DFT results

Compound & Case & Theory & Remark & Intensity-weighted ⟨ν̃_harm⟩ [cm⁻¹] \\
\hline
α-cristobalite SiO$_2$(101) surface with 2.4 trimethylsiloxy and 2.4 OH groups per nm² & band of the rock of CH3 bonded to Si (mixed with the motion of the slab's own bonds; the highest in wavenumber of 3 such; 4 modes per cell) at the reacting site before the step O-H* + HfCl4 → O-HfCl3* + HCl, in-plane cell area of 1.6 nm² & rev-vdW-DF2 & such values missed their lab check in r2SCAN+rVV10; one of several forms of this termination; less sure, as it couples to atoms that were held & 800 \\